{"formula": "an adlayer of Cp on Al/Ir-terminated IrAl(110)", "case": "1.79 nm² cell", "xc": "optB88-vdW//rev-vdW-DF2", "remark": "not checked against measurements; lies above a mixture of thinner and denser layers in rev-vdW-DF2", "average formation energy per adsorbed species at 3.4 per square nanometre, relative to CH4 and H2 in the gas phase [eV]": 5.16}
{"formula": "CN on Cu(111)", "case": "cell cross-section 0.9 nm^2", "xc": "RPBE//rev-vdW-DF2", "remark": "a forced packing, past saturation", "Ē_f per adsorbate (θ = 14.4 nm⁻², zero of energy: CH4(g), NH3(g), H2(g)) [eV]": 4.74}
{"formula": "an adlayer of CH3C on Al-terminated Al3Ti(110)", "case": "1.4 nm² cell", "xc": "rev-vdW-DF2", "remark": "not checked against measurements; the surface itself rearranges", "average formation energy per adsorbed species at 5.7 per square nanometre, relative to CH4 and H2 in the gas phase [eV]": 2.09, "average formation energy per adsorbed species at 7.1 per square nanometre, relative to CH4 and H2 in the gas phase [eV]": 2.17}
{"formula": "an adlayer of atomic F on Si-terminated NbSi2(10-12)", "case": "1.53 nm² cell", "xc": "optB88-vdW//rev-vdW-DF2", "remark": "not checked against measurements; the surface itself rearranges", "mean formation energy per adsorbate at 7.8 per nm², against F2(g) [eV]": -4.06, "mean formation energy per adsorbate at 9.8 per nm², against F2(g) [eV]": -4.03, "mean formation energy per adsorbate at 11.7 per nm², against F2(g) [eV]": -4.01, "mean formation energy per adsorbate at 13.7 per nm², against F2(g) [eV]": -4.00}